First-principles data

Compound  Symmetry  Case  Theory  Remark  Result
ZrHfSe₄  P-3m1  neutral Cu interstitial, 24-atom supercell  B3LYP  doubtful  net μ_spin per cell 0.500 Bohr magnetons; max. atomic spin moment ms 0.055 Bohr magnetons
Hf2ZrTiO8  I-4  neutral Ti interstitial, 24-atom cell  DFT-PBEsol  -  largest atomic shift in the host crystal 0.222 Å
SnMg₃  P6₃/mmc  neutral Sn vacancy, 24-atom supercell, Sn-rich conditions  DFT (LDA)  doubtful: it includes the strain energy of another functional's geometry  ΔEf 1.60 eV
Hg₂SiO₄  Fddd  neutral O vacancy, 28-atom supercell, referenced to the pure elements  PBE+D3(BJ)  -  ΔEf 3.13 eV